First-principles data

clean m-ZrO₂(1̄11), Cl atom (bonded to Cl) of intact adsorbed Cl2, adsorbed at an areal density of 0.75/nm² by r2SCAN on r2SCAN+rVV10 geometries (remark: at best metastable, as a reacted form is lower) -> Bader atomic charge q(Cl) in the electronic ground state -0.09 e